DFT results

We ran GGA-PBEsol on a (101) surface slab of Ga1 Pt1 Si1 (~10 Å thick, indexed on the ordered crystal's axes, outermost Ga replaced by Sn) and found that its work function φ is 4.4 eV. When orthorhombic In5 Ta1 Ti6(010) surface (#65) (13.1 Å thick film) is calculated with OFR2, the work function φ is 4.3 eV. We ran r2SCAN+SOC on the (100) surface of Ni2AgSn (Ama2) (8.8 Å film) and found that its work function φ is 4.7 eV. We ran r2SCAN+SOC on tetragonal Mo3 Nb1 W1(100) surface (#107) (7.9 Å thick film) and found that its work function φ is 3.9 eV. We ran GGA-PBEsol on hexagonal N2 P1 Sn1 Zr4(11-20) surface (#187) (8.3 Å thick film) and found that its work function φ is 3.4 eV. When tetragonal Au2 Tm1(001) surface (#139) (4.5 Å thick film) is calculated with r²SCAN, the work function φ is 4.3 eV. When hexagonal As1 Co1 Ni1(10-10) surface (#189) (10.4 Å thick film) is calculated with AM05, the work function φ is 4.5 eV. We ran WC on the (110) surface of Hf3Mn2Ag (P4/mmm) (4.4 Å film) and found that its work function φ is 3.5 eV.